The (110) facet of NbFe2In (space group Fm-3m) (4.3 Å film) was studied in HSE (remark: doubtful: this k-mesh is coarse for a metal), where its work function φ equals 4.46 eV.
Within rVV10, Sc2Sb2Se3Te3 (space group Cm) is found to have a bulk modulus of 36 GPa.
Within HSE, an ultrathin sheet of InSb5Se4Te5 (remark: doubtful) is found to have a VBM depth below vacuum of 5.32 eV.
Within GGA-PBEsol, C substituting for O in Ni2SiO4 (space group Fd-3m) (12.5% C) (remark: doubtful: the moment doesn't fit the electron count, so bands are partly filled on this k-mesh) is found to have a net spin magnetisation per cell of 5.093 μB and a highest spin moment of any atom of 1.578 μB.
Within DFT-LDA, CoIn3 (space group P42/mnm) is found to have a theoretical electronic band gap of 0.00 eV.
The (110) facet of ZnInSn (space group F-43m) (9.3 Å film) was studied in HISS, where its theoretical electronic band gap equals 0.00 eV.
Within HISS, K3TiCl6 (space group R-3) is found to have a theoretical electronic band gap of 4.19 eV.
Within HSE, Zr3PdNiCuAl3 (space group P-6) is found to have a N(E) within ~0.4 eV of EF of 0.461 states/eV per atom.
Ti3Ir2Pd (space group P4/mmm) was studied in PET-OMat-S (machine-learned potential), where its Hill-averaged shear modulus GH equals 61.53 GPa, its E_Hill equals 166.5 GPa, its C11 equals 283.9 GPa, its C12 equals 126.3 GPa, its C13 equals 156.7 GPa and its C33 equals 249.7 GPa.
Within PET-MAD-S 1.6+D3(BJ) (machine-learned potential), ordered Sn0.5Ge0.5Te0.5S1.5 (space group P1) is found to have a shear sound speed (polycrystalline) of 1.765 km/s and a Debye characteristic temperature from elastic data of 192.5 K.
Within mBEEF, the (11-20) surface of LaZnAsN (space group R3m) (7.9 Å film) is found to have a theoretical electronic band gap of 0.00 eV.
Silver on the copper site (Ag_Cu) in CuHfP2 (space group P4/nmm) (1 in 8) was studied in HSE, where its energy of substitution equals 0.99 eV.